At the HSE06 hybrid DFT level, Ta2MnF12 [P-1, #2] shows a calculated band gap of the monolayer of 5.60 eV. At the r2SCAN meta-GGA level, the (001) AlMnFe2 surface [I4mm, #107] (top layer 2 Fe, then MnAl and, on the other side, top layer MnAl, then 2 Fe) shows an average surface energy of the two slab faces of 1.99 J/m² and a half the trace of the mean surface stress tensor (tensile positive) of 1.3 N/m. According to HSE06 hybrid DFT, a random alloy of PdSSe [Pbca] has an energy of the lowest conduction band near the k-point (0.29, 0.36, 0) above the valence-band top of 0.95 eV. According to r2SCAN+U, a random alloy of Ni0.625Zn0.375WO4 [P2/c] has an average Ni–O nearest-neighbor distance of 2.07 Å and an average Zn–O nearest-neighbor distance of 2.09 Å.